Computed values

Compound & Space group & Case & Theory & Remark & Fermi contact hyperfine parameter a of ¹¹⁵In [MHz] & Anisotropic ¹¹⁵In hyperfine interaction constant b (A∥ = a + 2b) [MHz] \\
\hline
bixbyite indium oxide & Ia-3, cubic & germanium–nitrogen complex (Ge_{In}–N_{O}), charge +3, spin 1/2, on the In site with 6 O at a mean 2.19 Å, about C1 symmetry, nucleus: In with 5 O at 2.09 to 2.17 Å, 3.03 Å from the atom with the most spin & PBEsol on HSE06 geometries & the isotropic part lacks core polarization & -10.4 & 2.23 \\
IGZO & P2/m, monoclinic & substitutional rhodium on the gallium site (Rh_{Ga}), Ga and Zn ordered in rows, charge +1, spin 1/2, about Cs symmetry, nucleus: In with 6 O at 2.16 to 2.23 Å, 4.98 Å from the atom with the most spin, mean of 2 alike & HSE06 & the isotropic part lacks core polarization & 1.96 & 0.20 \\